With LAK on r2SCAN geometries, we obtain for a Zn atom (bonded to 4 O; 2.67 Å from the defect) at interstitial H (charge -1; as a hydroxyl; nearest metals Zn at 2.6 Å, Zn at 2.7 Å, In at 2.7 Å, In at 2.9 Å and Zn at 3.4 Å) in amorphous InGaZnO4 (a-InGaZnO4) (remark: such values missed their lab check; a learned potential made the glass; it may ionize in a larger cell; metals trap two of the electrons, and in HSE06 such forms are almost never as stable as charge +1) a QCC C_Q for Zn-67 of -18.6 MHz.
With rev-vdW-DF2//r2SCAN+rVV10, we obtain for the reaction O-H* + Hf(NMe2)4 → O-Hf(NMe2)3* + HNMe2 (Hf(NMe2)4 = tetrakis(dimethylamido)hafnium) at a full inhibitor layer of butanoic acid (bound by nPrCOOH + OH* → C4H7O2* + H2O; 3.4 per nm²), less one molecule per cell, on OH-terminated amorphous SiO2 (4.1 OH nm⁻²) (supercell area of 1.45 nm²) (remark: not checked against measurements; one patch of a glass that a learned potential made; the slab has a lower form) a reaction energy with the products still adsorbed, referenced to the separated reactants of -2.57 eV and a ΔE, separated reactants → separated products of -1.67 eV.